Computed values

With SevenNet-0 (machine-learned potential), we obtain for tetragonal CoRuSi4 (P4/mmm, tetragonal) (remark: without LO-TO splitting) a top zone-centre optical mode of 344 cm^-1. With LDA (VWN)+U, we obtain for MnWO4 (P2/c) (spins ferromagnetic) a net magnetization of 0.83 Bohr magnetons per atom. Calculations on trigonal CaGe2 (P-3m1, trigonal) with DFT (PBEsol) yield a lowest zone-centre optic mode frequency (negative when imaginary) of 157.3 cm^-1. With DFT (PBEsol), we obtain for trigonal HgZn2SeTe2 (P3m1, trigonal) a modulus of rigidity (Hill average) of 20.01 GPa, a VRH Young's modulus of 53.02 GPa, a C11 of 81.61 GPa, a C12 of 36.73 GPa, a C13 of 32.16 GPa and a C33 of 89.41 GPa. Calculations on orthorhombic Fe4Co3Ni (Pmm2, orthorhombic) (-1% biaxial strain in the (010) plane) with DFT (PBEsol) yield an atomic volume of 10.7 Å^3/atom. Calculations on tetragonal SnSi2Ge3 (I-4m2, tetragonal) with DFT (PBE) yield a modulus of rigidity (Hill average) of 44.78 GPa, a VRH Young's modulus of 108.4 GPa, a C11 of 129.2 GPa, a C12 of 17.51 GPa, a C13 of 40.13 GPa and a C33 of 108.7 GPa. Calculations on hexagonal WRh (P-6m2, hexagonal) with DFT (LDA) yield a formation enthalpy of -0.09 eV per atom. With B3LYP, we obtain for trigonal ZrS2 (P-3m1, trigonal) a calculated E_gap of 1.79 eV. In the lab, ZrS2 (P-3m1) shows a band gap of 1.68 eV (1T). Calculations on ScIn2AlN4 (P3m1) with DFT (PBEsol) yield a direction-averaged hole mass mh (harmonic mean) of 0.544 m_e, a modulus of rigidity (Hill average) of 56.84 GPa, a VRH Young's modulus of 151.4 GPa, a C11 of 233.4 GPa and a C12 of 115.6 GPa. With DFT (PBEsol), we obtain for Nb2AlC MAX phase (P6_3/mmc, hexagonal) (at 6 GPa) a density of states N(E) averaged over approximately EF ± 0.2 eV of 0.386 states/eV per atom. With DFT (LDA), we obtain for trigonal Mg3S2Se (P-3m1, trigonal) (-1% biaxial strain in the (11-20) plane) an energy relative to the unstrained structure of 1.963 meV per atom and an avg. in-plane stress (+ = tension) of -1.742 GPa. With DFT (PBEsol), we obtain for orthorhombic TlTaS3 (Pnma, orthorhombic) (+0.75% uniaxial strain along [100]) an energy relative to the unstrained structure of 0.051 meV per atom and a σ_uniaxial (tensile > 0) of 0.158 GPa. With DFT (r2SCAN), we obtain for Cd3Mg4O7 (Imm2) (+1% uniaxial strain along [010]) a longest Cd bond length in the first coordination shell of 2.222 angstrom and a ⟨ε⊥⟩ of -0.369 %. With CHGNet 0.3.0 (machine-learned potential), we obtain for rhombohedral ordered In0.5Al0.5O (R-3m, rhombohedral) an atomic volume of 12.3 Å^3/atom. Calculations on a sheet of Sb2Te3 (+0.5% biaxial strain in its plane) with HSE06@PBE yield an E_vac − E_CBM of 4.00 eV. Calculations on a sheet of SnS (+1.6% uniaxial strain along a shortest lattice vector) with DFT (PBEsol) yield a cell parameter a of 4.104 angstrom, a lattice parameter b of 4.053 angstrom, a mean nearest-neighbour (NN) spacing of 2.554 angstrom, a distance between the outermost atomic planes of 2.813 angstrom, a d_min(S–first shell) of 2.554 angstrom and a longest S bond length in the first coordination shell of 2.801 angstrom.